[PBEsol] Ga2PAs (space group Pmn21): K0 = 77 GPa
[MACE-MPA-0 (machine-learned potential)] ScIn6GaO12 (space group R3): K0 = 156 GPa
[PET-OMat-S (machine-learned potential)] GaIn3Sb4 (space group Cm, #8): K0 = 37 GPa
[PET-MAD-S 1.6 (machine-learned potential)] NbTa3C4 (space group Pm-3m, #221): K0 = 252 GPa
[SevenNet-l3i5 (machine-learned potential)] Al2Mo (space group Cmmm, #65): K0 = 139 GPa
[SevenNet-l3i5 (machine-learned potential)] ZrHfGe2O8 (space group I-4m2, #119): K0 = 197 GPa
[PET-OMat-S (machine-learned potential)] Sc4AlGaN6 (space group C2/m): K0 = 201 GPa
[PET-MAD-S 1.6 (machine-learned potential)] In5P3AsSb (space group R3m, #160): K0 = 58 GPa
[PET-OMat-S (machine-learned potential)] Ga4PAs2Sb (space group Cm, #8): K0 = 57 GPa
[PET-OMAD-S (machine-learned potential)] Mo2TaW3B2P2 (space group Pm, #6): K0 = 264 GPa
[PET-MAD-S 1.6 (machine-learned potential)] Hf3La2CN4 (space group R-3m, #166): K0 = 187 GPa
[MACE-MPA-0 (machine-learned potential)] GaAuTe2 (space group R3m, #160): K0 = 36 GPa
[PBE] Li4H3ZnN3 (space group Imm2, #44): K0 = 56 GPa
[MACE-MPA-0 (machine-learned potential)] Mo2W2Nb (space group C2/m, #12): K0 = 313 GPa
[MACE-MPA-0+D3(BJ) (machine-learned potential)] Sb4S3Te2Se (space group Pm): K0 = 26 GPa
[PET-OMAD-S (machine-learned potential)] Ga2AlIn2As4Sb (space group Cm, #8): K0 = 56 GPa